## Pr<sub>3</sub>Tl<sub>5</sub> [Cmcm]
r2SCAN meta-GGA results
nearest neighbours (Tl–Tl): 3.13 Å
nearest neighbours (Pr–Tl): 3.20 Å

## Ni<sub>3</sub>Pt<sub>2</sub>Cu<sub>3</sub> [Pmmm]
r2SCAN meta-GGA results
nearest neighbours (Ni–Pt): 2.57 Å
nearest neighbours (Ni–Cu): 2.58 Å
nearest neighbours (Pt–Cu): 2.58 Å

## Ta<sub>2</sub>Ni<sub>2</sub>Au [P4/mbm]
r2SCAN meta-GGA results
nearest neighbours (Ni–Ni): 2.41 Å
nearest neighbours (Ta–Ni): 2.52 Å
nearest neighbours (Ni–Au): 2.66 Å

## RbOs<sub>3</sub>O<sub>9</sub> [P6/mmm]
r2SCAN meta-GGA results
nearest neighbours (Os–O): 1.86 Å
nearest neighbours (Rb–O): 3.21 Å

## C4H6CdClN3O3S [No. 2]
r2SCAN+rVV10 results
nearest neighbours (C–H): 1.08 Å
nearest neighbours (C–N): 1.31 Å
nearest neighbours (O–S): 1.46 Å
nearest neighbours (Cd–N): 2.30 Å
nearest neighbours (Cd–Cl): 2.60 Å

## YPd2Al4 [Pnma]
r2SCAN meta-GGA results
nearest neighbours (Pd–Al): 2.51 Å
nearest neighbours (Y–Al): 3.00 Å

## Ag<sub>2</sub>CdCl<sub>6</sub> [P2<sub>1</sub>/c]
r2SCAN+rVV10 results
nearest neighbours (Ag–Cl): 2.46 Å
nearest neighbours (Cd–Cl): 2.56 Å

## TlAgPu<sub>2</sub>Cl<sub>8</sub> [P2/m]
r2SCAN+rVV10 results
nearest neighbours (Ag–Cl): 2.67 Å
nearest neighbours (Pu–Cl): 2.67 Å
nearest neighbours (Tl–Cl): 3.06 Å

## SrPt<sub>4</sub>Bi [F-43m]
r2SCAN meta-GGA results
nearest neighbours (Pt–Pt): 2.74 Å
nearest neighbours (Pt–Bi): 3.21 Å
nearest neighbours (Sr–Pt): 3.22 Å

## Ti<sub>2</sub>Pt<sub>9</sub>Au [P4/mmm]
r2SCAN meta-GGA results
nearest neighbours (Ti–Pt): 2.67 Å
nearest neighbours (Pt–Pt): 2.74 Å
nearest neighbours (Pt–Au): 2.78 Å

## LuPtAs [P6<sub>3</sub>/mmc]
r2SCAN meta-GGA results
nearest neighbours (Pt–As): 2.47 Å
nearest neighbours (Lu–Pt): 2.96 Å
nearest neighbours (Lu–As): 2.98 Å

## SrY<sub>2</sub>MnN<sub>4</sub> [Cmcm]
r2SCAN meta-GGA results
nearest neighbours (Mn–N): 1.79 Å
nearest neighbours (Y–N): 2.32 Å
nearest neighbours (Sr–N): 2.83 Å

## NaTe<sub>3</sub> [P-3c1]
r2SCAN+rVV10 results
nearest neighbours (Te–Te): 2.82 Å
nearest neighbours (Na–Te): 3.15 Å

## RhPd2Pt9 [P4/mmm]
r2SCAN meta-GGA results
nearest neighbours (Pt–Pt): 2.76 Å
nearest neighbours (Rh–Pt): 2.76 Å
nearest neighbours (Pd–Pt): 2.77 Å

## Rb<sub>2</sub>AgPdF<sub>6</sub> [Fm-3m]
r2SCAN meta-GGA results
nearest neighbours (Pd–F): 2.07 Å
nearest neighbours (Ag–F): 2.27 Å
nearest neighbours (Rb–F): 3.07 Å

## Ca2Pd3Al [R-3m]
r2SCAN meta-GGA results
nearest neighbours (Pd–Al): 2.61 Å
nearest neighbours (Ca–Pd): 2.99 Å

## LaIn<sub>4</sub>SnS<sub>8</sub> [R3m]
r2SCAN+rVV10 results
nearest neighbours (In–S): 2.55 Å
nearest neighbours (Sn–S): 2.61 Å
nearest neighbours (La–S): 2.91 Å

## Ni4Zn3 [R-3]
r2SCAN meta-GGA results
nearest neighbours (Ni–Zn): 2.43 Å
nearest neighbours (Ni–Ni): 2.45 Å

## Hf<sub>3</sub>Zr<sub>3</sub>GaSb<sub>2</sub> [P-62m]
r2SCAN meta-GGA results
nearest neighbours (Hf–Ga): 2.68 Å
nearest neighbours (Hf–Sb): 2.92 Å
nearest neighbours (Zr–Sb): 3.02 Å

## Cu<sub>2</sub>TaS<sub>4</sub> [P-42m]
r2SCAN+rVV10 results
nearest neighbours (Ta–S): 2.29 Å
nearest neighbours (Cu–S): 2.30 Å

## Sr<sub>3</sub>PrRhO<sub>6</sub> [R-3c]
r2SCAN meta-GGA results
nearest neighbours (Rh–O): 2.10 Å
nearest neighbours (Pr–O): 2.39 Å
nearest neighbours (Sr–O): 2.58 Å

## Cs2RbScF6 [I4/m]
r2SCAN meta-GGA results
nearest neighbours (Sc–F): 2.02 Å
nearest neighbours (Rb–F): 2.69 Å
nearest neighbours (Cs–F): 3.11 Å

## Y<sub>5</sub>RhPd<sub>4</sub> [P4/mmm]
r2SCAN meta-GGA results
nearest neighbours (Y–Rh): 2.97 Å
nearest neighbours (Y–Pd): 3.02 Å

## Ag2PbCuBr6 [P1]
r2SCAN+rVV10 results
nearest neighbours (Cu–Br): 2.47 Å
nearest neighbours (Ag–Br): 2.71 Å
nearest neighbours (Pb–Br): 2.94 Å

## ScTi3Zn4 [P4/mmm]
r2SCAN meta-GGA results
nearest neighbours (Ti–Zn): 2.72 Å
nearest neighbours (Sc–Zn): 2.80 Å

## SbSeBr [Pnma]
r2SCAN+rVV10 results
nearest neighbours (Sb–Se): 2.64 Å
nearest neighbours (Sb–Br): 2.95 Å

## Zn<sub>2</sub>TiWO<sub>6</sub> [R3]
r2SCAN+U results
nearest neighbours (Ti–O): 1.93 Å
nearest neighbours (Zn–O): 1.94 Å
nearest neighbours (W–O): 2.02 Å

## RbLuTe2 [P63/mmc]
r2SCAN+rVV10 results
nearest neighbours (Lu–Te): 3.04 Å
nearest neighbours (Rb–Te): 3.60 Å

## Cu3(PO4)2 [P21/c]
r2SCAN meta-GGA results
nearest neighbours (P–O): 1.51 Å
nearest neighbours (Cu–O): 1.89 Å

## CsBiCdTe<sub>3</sub> [Cmcm]
r2SCAN+rVV10 results
nearest neighbours (Cd–Te): 2.81 Å
nearest neighbours (Bi–Te): 3.15 Å
nearest neighbours (Cs–Te): 3.83 Å

## BaIrGa<sub>3</sub> [P-1]
r2SCAN meta-GGA results
nearest neighbours (Ir–Ga): 2.35 Å
nearest neighbours (Ga–Ga): 2.51 Å
nearest neighbours (Ba–Ga): 3.39 Å

## CaPt<sub>4</sub>Tl [F-43m]
r2SCAN meta-GGA results
nearest neighbours (Pt–Pt): 2.69 Å
nearest neighbours (Ca–Pt): 3.17 Å
nearest neighbours (Pt–Tl): 3.17 Å